DFT results

thermal ALD of Mo on Mo(110) from MoBr4, then CH3OH, doses: 10 Pa for 2 s then 100 Pa for 10 s, with 5 s purges by a mean-field microkinetic model on r2SCAN+rVV10//rev-vdW-DF2 (worse than guessing on published processes) (remark: this model missed its lab check; no growth of Mo, with solid MoBr2 favoured; that may be false, as this functional puts deposition too far uphill) -> net Mo GPC at 100 °C 0.00 atoms/nm²